hydroxylated α-cristobalite SiO2(101) (single silanols, 4.9 OH/nm²), band of the Ta-O stretch of OH bonded to Ta (mixed with the bend of OH bonded to Ta; the higher in wavenumber of 2 such; one mode per cell) at the reacting site before the step Ta-O-H* + HfCl4 → Ta-O-HfCl3* + HCl (earlier: TaCl5 binds at O-H and loses Cl as HCl, then H2O replaces the grafted group's Cl with OH, releasing HCl (four times)), lateral cell size 1.6 nm² by rev-vdW-DF2 (remark: not checked against measurements) → integrated IR absorption intensity per cell, polarised along the surface normal 51 km/mol
initially bare cubic TaN(100) with 2.6 N per nm² removed and 3 Cl put in place of each, reaction N(surface) + 3 HCl(g) → 3 Cl(surface) + NH3(g), lateral cell area of 0.77 nm² by r2SCAN+rVV10 (remark: not checked against measurements; r2SCAN+rVV10's magnetism here may be an artefact; the starting surface has a lower form) → incremental reaction energy, averaged from 1.3 per nm² up to this coverage -4.48 eV
OH overlayer on the Al/Cu-terminated θ-CuAl2(101) surface, simulation cell of 1.41 nm² in the surface plane by r2SCAN+rVV10//rev-vdW-DF2 (remark: not checked against measurements; the surface itself rearranges; at best metastable in rev-vdW-DF2; lies above a mixture of thinner and denser layers in rev-vdW-DF2; may be far too high, as forms that rebuild the surface were set aside) → average formation energy per adsorbate with respect to H2O and H2 gases, 10.7 adsorbates/nm² -1.38 eV, average formation energy per adsorbate with respect to H2O and H2 gases, 11.4 adsorbates/nm² -1.35 eV
interstitial Mo atom in a-SiOₓ (x = 1.5), q = +1, mean over supercells by DFT (r2SCAN) (remark: the glass is a bond-switching model) → N↑ − N↓ at the saddle point of migration 3 μB, strain energy of the amorphous host at the migration saddle point 1.34 eV
H interstitial in amorphous SnO2, mean across samples, EF at CBM, reservoir ½H2 by DFT (r2SCAN) (remark: a learned potential made the glass; the activation energy is too high, to judge by measurements on In-Ga-Zn oxides) → E_f + Em (lowest formation energy, long-range migration barrier), q = +1 -0.67 eV
amorphous gallium zinc oxide with an atomic Ga:Zn ratio of 5:1, O atom (bonded to 4 Ga; 3.33 Å from the defect) at an O vacancy holding one H (charge -1; as H on metal; the missing O was bonded to 3 Ga; nearest metals Ga at 1.6 Å, Ga at 1.7 Å, Ga at 2.2 Å, Ga at 3.2 Å and Ga at 3.3 Å) by DFT (r2SCAN) (remark: such values missed their lab check; a learned potential made the glass; metals trap two of the electrons) → ¹⁷O quadrupolar coupling constant C_Q -2.37 MHz, EFG asymmetry parameter η 0.70
amorphous indium zinc oxide with an atomic In:Zn ratio of 5:1, 9 O atoms (those within 4 Å of the defect) at an O vacancy (charge +2; the missing O was bonded to 4 In; nearest metals In at 2.4 Å, In at 2.4 Å, In at 2.6 Å, In at 2.7 Å and In at 3.6 Å) by DFT (r2SCAN) (remark: not checked against measurements; a learned potential made the glass; without the cell's charged background, about 0.2 eV higher per unit of positive charge) → mean initial-state chemical shift in O 1s binding energy with respect to the same sites in the defect-free host 0.22 eV
tetragonal Al3Zr [I4/mmm], freestanding NW (wire axis ∥ [100], D = 0.81 nm), D0₂₃-type, 12 atoms per period along the axis, Al9Zr3 by PBEsol on rescaled r2SCAN geometries (remark: not checked against measurements) → per-atom excess energy E_exc vs. bulk (0 K) 1.093 eV atom⁻¹, effective surface energy γ_eff at 0 K (excess energy per nominal area) 2.07 J m⁻²
amorphous indium gallium zinc oxide with an atomic ratio of In:Ga:Zn = 1:2:1, O atom (bonded to 1 In and 3 Zn; 3.56 Å from the defect) at interstitial H (charge -1; as H on metal; nearest metals Ga at 1.6 Å, Zn at 2.2 Å, Zn at 2.6 Å, Ga at 3.1 Å and Ga at 3.2 Å) by DFT (r2SCAN) (remark: such values missed their lab check; a learned potential made the glass; usually not the lowest form at this charge; includes a lasting rearrangement of the glass) → ¹⁷O quadrupolar coupling constant C_Q -2.16 MHz, EFG asymmetry parameter η 0.55
CH4 on hydroxylated m-ZrO2(-111) (2.3 terminal OH, 2.3 bridging OH, 2.3 H2O per nm²), coverage 0.75 × 10¹⁴ cm⁻², molecular state by r2SCAN+rVV10 → surface preparation energy (distortion to the adsorption geometry) 0.01 eV, distortion energy of the adsorbate, E_dist,ads 0.00 eV, interaction energy of adsorbate and substrate frozen in their adsorbed geometries -0.26 eV, E_ads,nl (nonlocal dispersion part of the adsorption energy) -0.14 eV, ΔZPVE upon adsorption 0.03 eV, top harmonic vibrational wavenumber of the adsorbate 3149 1/cm
cubic Cu [Fm-3m], ruthenium atoms randomly occupying copper lattice sites, defect-to-lattice-site ratio 12.0:100 by DFT-PBEsol → shortest Ru–Ru distance 2.39 Å, shortest Ru–Cu distance 2.50 Å, shortest Cu–Cu distance 2.46 Å
C at the Σ3 (111)[1-10] symmetric tilt grain boundary of bcc Ta, solute concentration at the boundary of 1 atom/0.76 nm² by RPBE (remark: the same calculation in r2SCAN missed its lab check) → ΔE_seg for the lowest-energy segregation site, bulk Ta interstitial reference (negative = attractive) -0.77 eV
adsorbed Zn monomer on Ge(100)-(2×1) with one H at each end of every surface dimer by HSE06//r2SCAN+rVV10 (remark: the same calculation in r2SCAN+rVV10 missed its lab check on barriers) → activation energy for adatom hopping along the easiest direction 0.027 eV, hopping barrier in the direction with the second-lowest diffusion barrier 0.053 eV
zinc-doped BeO, hexagonal BN-like polymorph with planarity enforced, 41.7% cation-site doping, zero stress, one Be28Zn20O48 special quasirandom structure (SQS) by DFT (r2SCAN) (remark: not checked against measurements) → energy difference from the wurtzite phase, E − E_wurtzite 244.7 meV per formula unit
gas-phase dissociative ionization e⁻ + Cr(CO)4(NMe3) → Cr(CO)3(NMe3)⁺ + CO + 2 e⁻ by ωB97M-V//ωB97X-D3(BJ) (remark: not checked against measurements; far from the other functionals; a ground state's spin is unsure) → thermodynamic threshold energy at 0 K 6.85 eV
4H-SiC [P63mc], C–C complex (C_Si–C_i), most favourable atomic arrangement for each defect charge by hybrid DFT (HSE06) (remark: the spin is unsure; not checked against measurements) → defect relaxation volume for q = 0 1.1 Å³, rate of change of formation energy with (001) in-plane biaxial tensile strain at charge 0 -5 meV/%, rate of change of the formation energy with uniaxial-stress tensile strain along [100], q = 0, lowest value over orientations -75 meV/%, maximum ∂E_form/∂ε over orientations, uniaxial tension along [100] with lateral relaxation, charge state 0 144 meV/%
gas-phase silylation Sc(Me-amd)Cp2 + Si2H6 → Sc(SiH3)Cp2 + SiH3N(C(CH3)(NCH3))(CH3), Me-amd: N,N'-dimethylacetamidinate by transition-state theory with Eckart tunneling on ωB97M-V//ωB97X-D3(BJ) (remark: not checked against measurements; part of the path wasn't followed, so the barrier may be higher) → log₁₀[k∞(100 °C)/(cm³ molec⁻¹ s⁻¹)] -30.3, log₁₀[k∞(200 °C)/(cm³ molec⁻¹ s⁻¹)] -27.5, log₁₀[k∞(300 °C)/(cm³ molec⁻¹ s⁻¹)] -25.7, log₁₀[k∞(400 °C)/(cm³ molec⁻¹ s⁻¹)] -24.3
second intermediate in the aqueous cleavage of the Si-C bond of Si(OH)3-CH3 (a cluster model of a low-k organosilicate) by acid hydrolysis with H3O⁺, 6 further explicit waters, etchant at 1 mol/L, dissociative path; at this point: with the bond broken and nothing in its place by ωB97M-V/SMD//B3LYP-D4 → net atomic charge of the silicon centre from intrinsic atomic orbitals 1.93 e, charge of the departing C atom in the intrinsic atomic orbital basis -0.68 e
amorphous indium gallium zinc oxide with an atomic ratio of In:Ga:Zn = 4:1:1, Ga atom (bonded to 4 O; 2.38 Å from the defect) at interstitial H (charge -1; as a hydroxyl; nearest metals Ga at 2.4 Å, In at 2.7 Å, In at 2.7 Å, In at 2.9 Å and In at 3.1 Å) by LAK on r2SCAN geometries (remark: such values missed their lab check; a learned potential made the glass; metals trap two of the electrons, and in HSE06 such forms are almost never as stable as charge +1; includes a lasting rearrangement of the glass) → NQCC C_Q for Ga-71 14.8 MHz
the reaction CH3CH2CH3* → CH3CH2CH2* + H* on Al/Cu-terminated η2-CuAl(001) (axes b < c < a) by rev-vdW-DF2 → r(C···H) of the scissile bond in the transition structure 1.58 Å, magnitude of the TS imaginary frequency with the slab atoms held fixed 1180 1/cm, net charge on the adsorbate at the saddle point (Bader partitioning) -0.57 e, ZPVE correction to the forward barrier height -0.17 eV
beta-Si3N4, Os substituting for Si (OsSi), charge +2, spin 1, about Cs symmetry, nucleus: Si with 4 N at 1.71 to 1.76 Å, 3.02 Å from the atom with the most spin, mean of 2 alike by hybrid DFT (HSE06) (remark: the ground state is unsure; the isotropic part lacks core polarization) → eigenvalue of A(²⁹Si) closest to zero -2.97 MHz, ²⁹Si principal hyperfine coupling constant (intermediate in magnitude) -3.27 MHz, largest-magnitude principal value of the ²⁹Si hyperfine tensor -6.61 MHz
2H-WSe2 (P63/mmc) with 6.25% of the Se atoms replaced by Br (2.0×10²¹ cm⁻³), periodically doped bulk layered solid, neutral dopants, cell held at the pristine r2SCAN+rVV10 size and shape, no spin-orbit interaction by TASK on r2SCAN+rVV10 geometries (remark: not checked against measurements) → conduction band edge shift ΔEc on doping (lowest split level) -0.431 eV, CB-edge spectral weight in the lowest split level 23 %, shift of the second-lowest split CBM level upon doping -0.150 eV, spectral weight of the second-lowest sublevel of the split CBM 42 %, doping-induced conduction band edge shift ΔEc for the third split level from the bottom -0.073 eV, SW of the third-lowest conduction-band-edge sublevel 17 %
NbSi2 [P6222], Sn migration by the interstitial mechanism by DFT (r2SCAN) → magnetic moment of the tin atom in the minimum-energy configuration 0 μB, defect relaxation volume in the ground state 26.5 Å³, shortest Sn-Si distance in the lowest-energy state 2.68 Å, shortest Sn-Nb distance in the lowest-energy state 2.71 Å
bare rutile TiO2(110), ordered monolayer of the alcohol C10H5F17O (R-OH → RO* + H*, R = 1H,1H,2H,2H-perfluorodecyl, H* on a surface anion) by optB88-vdW on rev-vdW-DF2 geometries (remark: this kind of calculation missed its lab check; sensitive to the slab's thickness; at one density or more, protons moved, so the layer isn't quite the equation's product) → grafting density σ with minimum energy per molecule (σ = 2.09, 2.61 or 3.49) 2.09 molecules/nm²